r²SCAN predicts that LaGdUO6 [Imm2] has a bulk elastic modulus of 179 GPa.

r2SCAN+D4 gives Pt3Te [I4/mmm] a bulk elastic modulus of 68 GPa.

r²SCAN gives NaSc4As2Te3 [P63/mmc] a bulk elastic modulus of 57 GPa.

r²SCAN predicts that Cs2B6H6 [Fm-3m] has a bulk elastic modulus of 14 GPa.

r2SCAN+rVV10 predicts that CaPbS2 [R-3m] has a bulk elastic modulus of 62 GPa.

r²SCAN predicts that Sn2GeO6 [Pbcn] has a bulk elastic modulus of 219 GPa.

r²SCAN predicts that Mo3NH3 [P-3m1] has a bulk elastic modulus of 255 GPa.

r2SCAN+rVV10 gives Be2GaAlSbAsTe2 [P21] a bulk elastic modulus of 62 GPa.

r2SCAN+rVV10 gives strontium zinc tungstate (Sr2ZnWO6) [P21/c] a bulk elastic modulus of 156 GPa.

r²SCAN predicts that TmPt [P63/mmc] has a bulk elastic modulus of 116 GPa.

r2SCAN+U predicts that CrTi16V7O40 [P1] has a bulk elastic modulus of 190 GPa.

r2SCAN+rVV10 predicts that CaCd5As2Cl6 [P-3m1] has a bulk elastic modulus of 36 GPa.

r²SCAN gives KNaP2 [P212121] a bulk elastic modulus of 26 GPa.

r²SCAN gives Ba5Sn2O9 [C2/m] a bulk elastic modulus of 101 GPa.

r²SCAN predicts that YFe4B [P6/mmm] has a bulk elastic modulus of 149 GPa.

r2SCAN+U predicts that CaFeTeO6 [P312] has a bulk elastic modulus of 106 GPa.

r²SCAN predicts that KHf3TaC3S2 [R3m] has a bulk elastic modulus of 147 GPa.

r²SCAN gives Rb2ZnH4 [Pnma] a bulk elastic modulus of 17 GPa.

r²SCAN predicts that Na3Ru4O12 [R-3] has a bulk elastic modulus of 74 GPa.

r²SCAN gives Sr3PbAl2Sb2O12 [Pn-3m] a bulk elastic modulus of 178 GPa.

r2SCAN+rVV10 gives MoPo2 [P63/mmc] a bulk elastic modulus of 39 GPa.

r²SCAN predicts that YIr3Sn2 [P6mm] has a bulk elastic modulus of 149 GPa.

r²SCAN predicts that Zr2N2Te [C2/c] has a bulk elastic modulus of 96 GPa.

r²SCAN gives Ba2Pd3Ag8Cd6 [R-3m] a bulk elastic modulus of 69 GPa.